{"formula": "tetragonal Hf2RuPdBi2 intermetallic", "sg": "#122", "case": "(010) facet, thickness t = 4.5 Å", "xc": "r2SCAN meta-GGA", "CBM depth below vacuum [eV]": 3.79}
{"formula": "tetragonal rubidium magnesium silver telluride (RbMgAgTe2)", "sg": "#119", "case": "(100) facet, thickness t = 9.0 Å", "xc": "DFT-LDA", "CBM depth below vacuum [eV]": 3.23}
{"formula": "NaTaN2", "sg": "I-42d", "case": "(110) surface, 15.0 Å film", "xc": "r2SCAN+D3(BJ)-ATM", "CBM depth below vacuum [eV]": 2.65}
{"formula": "scheelite-type O4ScV", "sg": "#88", "case": "(001) facet, thickness t = 5.3 Å", "xc": "HSE06 hybrid DFT", "CBM depth below vacuum [eV]": 4.27}
{"formula": "orthorhombic magnesium mercury sulfide (MgHg2S3)", "sg": "#44", "case": "(010) facet, thickness t = 6.1 Å", "xc": "r2SCAN meta-GGA", "CBM depth below vacuum [eV]": 4.32}
{"formula": "monoclinic aluminum oxide (Al2O3)", "sg": "#14", "case": "(001) facet, thickness t = 10.1 Å", "xc": "HSE06 hybrid DFT", "CBM depth below vacuum [eV]": 4.34, "experiment": "Al2O3 (amorphous): electron affinity 3 eV"}
{"formula": "orthorhombic strontium magnesium hydride (SrMgH4)", "sg": "#36", "case": "(010) facet, thickness t = 6.6 Å", "xc": "sX-LDA", "CBM depth below vacuum [eV]": 2.33}
{"formula": "PtTeSe4", "case": "sheet", "xc": "HSE06 hybrid DFT", "CBM depth below vacuum [eV]": 4.30}
{"formula": "MgCd2SSe2", "sg": "Cmc21", "case": "(010) surface, 10.9 Å film", "xc": "HSE06 hybrid DFT", "CBM depth below vacuum [eV]": 3.88}
{"formula": "tetragonal AgCl2Cs", "case": "(100) facet, thickness t = 5.0 Å", "xc": "DFT-LDA", "CBM depth below vacuum [eV]": 2.83}
{"formula": "InAl3AsSb3", "sg": "Cm", "case": "(010) surface, 8.7 Å film", "xc": "r2SCAN meta-GGA", "CBM depth below vacuum [eV]": 3.99}
{"formula": "PdSnSe4", "sg": "C2/m", "case": "sheet, 1 layer", "xc": "HSE06+D3", "CBM depth below vacuum [eV]": 4.97}
{"formula": "orthorhombic Al2AsInSb2", "sg": "#44", "case": "(010) facet, thickness t = 6.5 Å", "xc": "DFT (PBEsol)", "CBM depth below vacuum [eV]": 4.98}
{"formula": "rhombohedral O4SrU", "case": "(11-20) facet, thickness t = 7.8 Å", "xc": "PBEsol+U", "CBM depth below vacuum [eV]": 2.24}
{"formula": "anticotunnite Li2O", "case": "(001) facet, thickness t = 5.8 Å", "xc": "EV93", "CBM depth below vacuum [eV]": 1.19}
{"formula": "orthorhombic N2SnZn", "sg": "#33", "case": "(010) facet, thickness t = 10.1 Å", "xc": "HSE06 hybrid DFT", "CBM depth below vacuum [eV]": 4.63}
{"formula": "tetragonal magnesium zinc oxide (MgZnO2)", "sg": "#115", "case": "(100) facet, thickness t = 4.9 Å", "xc": "DFT (PBEsol)", "CBM depth below vacuum [eV]": 3.57}
{"formula": "rhombohedral scandium bromide (ScBr3)", "sg": "#148", "case": "2D sheet, 1 monolayer", "xc": "DFT-LDA", "CBM depth below vacuum [eV]": 4.58}
{"formula": "VOF", "sg": "P41212", "case": "(001) surface, 7.6 Å film", "xc": "HSE06 hybrid DFT", "CBM depth below vacuum [eV]": 3.01}
{"formula": "Cs2PdS2", "sg": "Cmc21", "case": "(010) surface, 12.5 Å film", "xc": "r2SCAN meta-GGA", "CBM depth below vacuum [eV]": 1.90}
{"formula": "rhombohedral indium gallium selenide (In7GaSe8)", "sg": "#160", "case": "2D sheet, 2L", "xc": "rVV10", "remark": "doubtful", "CBM depth below vacuum [eV]": 5.03}
{"formula": "monoclinic Br2Cl4Cs2Hf", "sg": "#12", "case": "(001) facet, thickness t = 12.2 Å", "xc": "HSE06 hybrid DFT", "CBM depth below vacuum [eV]": 2.19}
{"formula": "monoclinic silver lead bromide (Ag2PbBr4)", "sg": "#12", "case": "(110) facet, thickness t = 8.5 Å", "xc": "HSE06 hybrid DFT", "CBM depth below vacuum [eV]": 3.08}
{"formula": "trigonal barium manganese platinum oxide (BaMnPtO6)", "sg": "#149", "case": "(11-20) facet, thickness t = 10.2 Å", "xc": "HISS", "CBM depth below vacuum [eV]": 5.55}